Compound, Space group, Case, Method, Remark, Result, experiment
Cd4S3Se, Cm, 2 GPa, PBE+D3(BJ), -, mean atomic volume 24.9 Å3/atom, -
Li2NbSbO6, R3, -, SevenNet-l3i5 (machine-learned potential), -, formation energy from the elements -2.04 eV atom⁻¹, -
Sn2SbI, P4/mmm, -, PET-MAD-S 1.6 (machine-learned potential), without LO-TO splitting, maximum zone-center phonon frequency (no LO-TO splitting) 118 cm⁻¹, -
ScGaAlN3, I4mm, "(001)-plane biaxial strain: -3%, cell clamped out of plane", MS2, -, hole effective mass (harmonic mean over directions) 0.341 m0; E(ε) − E(0) 34.47 meV atom⁻¹; mean in-plane normal stress in the tension-positive convention -19.43 GPa, -
In2GaB3N6, Cm, -, PET-MAD-S 1.6 (machine-learned potential), -, mean atomic volume 9.6 Å3/atom, -
FeB, Pnma, biaxially strained by -1% in the (001) plane, DFT-PBEsol, -, net spin moment 0.55 μ_B/atom, unstrained FeB (Pnma): saturation moment per atom 0.56 μB (extrapolated to 0 K)
GaAlBN3, P3m1, 8 GPa, HSE06@PBE, -, "calculated direct gap Eg,dir 4.805 eV", -
TaMoS2Se2, P-6m2, -, PET-OMat-S (machine-learned potential), doubtful: it includes the strain energy of another functional's geometry, formation energy from the elements -0.85 eV atom⁻¹, -
cubic TiO2, Fm-3m, -, LDA (VWN), -, me* 0.71 m0, "TiO2 (anatase, I41/amd): electron mass 1 m_e (smallest effective mass, slightly oxygen-deficient)"
WMoTe4, -, "2D form, biaxially strained in plane by +1%", PET-OMAD-S (machine-learned potential), -, E(ε) − E(0) 2.163 meV atom⁻¹; average in-plane stress (tensile positive) 0.947 N/m, -
TiP, P-6m2, -, DFT (LDA), -, formation energy from the elements -1.10 eV atom⁻¹, "TiP (hexagonal, P63/mmc): formation enthalpy -283 kJ/mol (298 K)"
LaTaO4, P-4m2, using the YTaO4 cell parameters, DFT (LDA), -, hole effective mass (harmonic mean over directions) 1.110 m0, -
Mn4Ta2O9, P-3c1, -, PBE+U, -, a-axis length 5.382 angstrom; c 14.52 angstrom, "a = 5.337, c = 14.333 Å (hexagonal, Mn4Nb2O9 type)"
Zr3Nb3C4, P3m1, -, DFT (r2SCAN), -, formation energy from the elements -0.65 eV atom⁻¹, -
Co3PtSi4, R3, "+1.12% shear, axes [11-20] and [0001]", DFT-PBEsol, -, calculated bandgap energy 0.00 eV, -
SrCaRu2O6, I-42m, -, DFT-PBE, -, a-axis length 5.489 angstrom; c 7.995 angstrom; calculated density 5.871 g/cc; mean distance to the closest neighbouring atom 2.095 angstrom, -
PtNi3Ge4, Pmc21, +3% [100] uniaxial strain, WC, doubtful, E(ε) − E(0) 3.050 meV atom⁻¹, -
Nb4CP3, P3m1, -, PET-MAD-S 1.6 (machine-learned potential), -, Voigt–Reuss–Hill shear modulus 93.27 GPa; isotropic Young's modulus in the Voigt–Reuss–Hill (VRH) scheme 240.5 GPa; elastic stiffness constant C11 280.6 GPa; elastic stiffness constant C12 120.4 GPa; elastic stiffness constant C13 153.5 GPa; elastic stiffness constant C33 302.6 GPa, -
NiSbTe4, P2/m, -, DFT (LDA), -, formation energy from the elements -0.05 eV atom⁻¹, -
beta-MoGe2, -, "+1.2% shear, axes [100] and [001]", DFT (LDA), -, DOS within ~0.2 eV of EF 0.258 states/eV per atom; mean magnitude of the group velocity on the Fermi surface 3.923 10⁵ m/s, -
Ti2Pd3Ni3, P63/mmc, -, DFT-PBE, -, highest spin magnetic moment among all atomic sites 0.000 μB, -
MgCdGa4O8, F-43m, +1% uniaxial strain along [110], DFT-PBEsol, -, me* 0.24 m0, -
Mg3Al2N4, C2/c, +1.2% [100] uniaxial strain, DFT-PBEsol, -, "calculated direct gap Eg,dir 2.762 eV", -
Sc3AlO6, R3, -, DFT-PBE, doubtful, me* 2.67 m0, -